PET-OMAD-S (machine-learned potential) gives AlSc3AsS3 in Immm an atomic volume of 17.8 Å³ per atom. PET-OMat-S (machine-learned potential) predicts that Zr3Co4Ge4 in Immm (-2.4% biaxial strain in the (001) plane, other dimensions held) (remark: without LO-TO splitting) has a highest optical phonon frequency at Γ of 328 1/cm. PET-MAD-S 1.6 (machine-learned potential) gives Ti3Mo3PtAl in R3 an elastic stiffness constant C44 of 95.63 GPa, a ν_H of 0.294, a polycrystalline longitudinal elastic wave velocity v_l of 5.786 km/s, a transverse elastic wave velocity in the polycrystal of 3.127 km/s and a Debye temperature from elastic wave velocities of 416.8 K. HSE12 gives CuMg4Si in I422 a computed bandgap of 0.00 eV.